We ran GGA-PBE on a Se_Te^0 center (next to 1 Bi and 2 Sb) in a sheet of Bi2Sb2SeTe5 (supercell of 20 atoms) (remark: doubtful) and found that its ionization potential is 5.29 eV.

We ran GGA-PBEsol on FeAs4(001) surface (C2/c) (film 14.8 angstroms in thickness) (remark: doubtful) and found that its E_vac − EF is 4.89 eV.

When a Bi_Ge center (site 1 of 4) in SnSi3Ge4 (P1) (site fraction 1/16) is calculated with r²SCAN, the calculated largest Eg near the Fermi energy is 0.272 eV and the calculated highest occupied to lowest unoccupied eigenvalue gap is 0.000 eV.

When the (010) surface of Ge4SSeTe2 (Cm) (6.0 Å film) is calculated with GGA-PBE, the ionization potential is 4.76 eV.